DFT results

When MgGeBr4 (#12) is calculated with HSE06, the calculated layer band gap is 3.58 eV. We ran HSE06 on the magnesium–magnesium complex (Mg_{In}–Mg_{In}) in bixbyite In2O3 (#206) (remark: the host may rearrange around Mg_In–Mg_In(+1); the host may rearrange around Mg_In(+1)) and found that its binding energy (positive if they attract) (Fermi level at the host's own trapped hole's level) is 1.23 eV. When Ag3PS4 (#31) is calculated with r2SCAN with HSE06 band edges, the n type limit below conduction band is 0.97 eV. When a gallium self-interstitial (Ga_{i}) in wurtzite GaSb is calculated with DD-RSH-CAM (remark: further charges may be stable), the transition level above valence band (+1/0) is 0.76 eV and the transition level below conduction band (+1/0) is 0.00 eV. We ran r²SCAN on the orthorhombic Mo9Se11(001) surface (top layer 3 Se, then 3 Mo) and found that its outer atoms move out from slab middle (Se) is 0.02 Å. We ran r2SCAN with HSE06 band edges on carbon at the nitrogen position (C_{N}) in YAl3N4 (#8) (crystallographic site 2a located at 0.57, 0, 0.27) and found that its unpaired electrons (charge +3) is 0.00, its unpaired electrons (charge +2) is 1, its unpaired electrons (charge +1) is 0.00, its unpaired electrons (charge 0) is 1 and its unpaired electrons (charge -1) is 0.00. When the Ba3Sn5(001) surface (#63) (top layer half a plane of Sn, then 2 Ba) is calculated with r²SCAN, the work function is 2.74 eV. We ran DD-RSH-CAM on lithium at the zinc position (Li_{Zn}) in Zn3O(SO4)2 (#11) (Wyckoff position 2e at (0.37, 0.25, 0.26)) (remark: further charges may be stable) and found that its transition level above valence band (0/-1) is 2.88 eV and its transition level below conduction band (0/-1) is 5.47 eV. When Cl on O's site in Ruddlesden-Popper Sr2TiO4 (I4/mmm) (site 4e at 0 0 0.16) is calculated with r2SCAN with HSE06 band edges, the transition level above valence band (+1/0) is 3.52 eV and the transition level below conduction band (+1/0) is 0.00 eV. When the ordered Hg0.5Zn0.5S(100) surface (#26) (top layer ZnS, then HgS, from the bulk band edges) is calculated with HSE06, the electron affinity is 4.76 eV. We ran HSE06 on N on O's site in CaSc2TiO6 (R3) (site 9b at 0.02 0.33 0.12) and found that its transition level above valence band (+3/+2) is 1.94 eV and its transition level below conduction band (+3/+2) is 3.27 eV. When a strontium self-interstitial (Sr_{i}) in Sr2PO3N (#62) is calculated with HSE06 (remark: further charges may be stable), the transition level above valence band (+2/+1) is 3.91 eV, the transition level below conduction band (+2/+1) is 1.34 eV, the transition level above valence band (+1/0) is 4.46 eV and the transition level below conduction band (+1/0) is 0.79 eV.